DFT results

NiCoGe2Si2 [R-3m]
functional: OFR2
remark: doubtful: it includes the strain energy of another functional's geometry
formation energy: -0.29 eV/atom

In3Ga2P3Bi2 [R3m]
functional: MACE-MPA-0 (machine-learned potential)
formation energy: -0.10 eV/atom

RhLa2 [R-3m]
functional: HSE
remark: doubtful: it relaxed to a cell whose proportions differ from the given one's by over 8%
formation energy: -0.69 eV/atom

Cs2HgGeCl6 [Fm-3m]
functional: r²SCAN
formation energy: -1.45 eV/atom

PbNi5 [R32]
functional: GGA-PBEsol
formation energy: 0.17 eV/atom

zinc metasilicate (ZnSiO3) [R-3c]
functional: LDA
formation energy: -2.41 eV/atom
observed: ZnSiO3 (phase not stated): formation enthalpy -2.555 eV/atom (298 K)

Pt2KSe3 [R-3m]
functional: SCAN
remark: doubtful: it includes the strain energy of another functional's geometry
formation energy: -0.77 eV/atom

SnIr2Y [I4/mmm]
functional: MACE-MPA-0 (machine-learned potential)
formation energy: -0.51 eV/atom